Simulation summary

compound & system & theory & remark & result \\
\hline
6-atom Sb cluster on the bare (001) surface of tetragonal, β-Mo2N-type W2N & most stable 3D or vertical isomer & GGA-PBEsol & the surface is metastable, as it has a lower form & shortest Sb-Sb distance within the cluster 2.74 Å; shortest distance to a surface W atom 2.82 Å; net Bader charge on the cluster -1.03 e; net Hirshfeld spin moment on the cluster 0.0 μB; adhesion energy against the free cluster frozen in this shape (positive if bound) 16.05 eV \\
Sb_4 on Si(111):CH3, one CH3 per outermost Si atom & most stable horizontal arrangement & r2SCAN+rVV10 & - & shortest Sb-Sb distance within the cluster 2.77 Å; shortest distance to a surface H atom 3.22 Å; net Bader charge on the cluster 0.05 e; net Hirshfeld spin moment on the cluster 0.0 μB; adhesion energy against the free cluster frozen in this shape (positive if bound) 0.46 eV \\
a 4-atom Sb cluster on W(110) & lowest flat-lying form & r2SCAN+rVV10 & - & shortest Sb-Sb distance within the cluster 3.11 Å; shortest distance to a surface W atom 2.68 Å; net Bader charge on the cluster -0.89 e; net Hirshfeld spin moment on the cluster 0.0 μB; adhesion energy against the free cluster frozen in this shape (positive if bound) 14.34 eV \\
antimony cluster containing 5 atoms on alpha-cristobalite SiO2(101), single silanol density 4.9 per nm² & most stable horizontal arrangement & r2SCAN+rVV10 & the flat form isn't level & shortest Sb-Sb distance within the cluster 2.67 Å; shortest distance to a surface H atom 3.15 Å; net Bader charge on the cluster 0.13 e; net Hirshfeld spin moment on the cluster 1.1 μB; adhesion energy against the free cluster frozen in this shape (positive if bound) 0.77 eV \\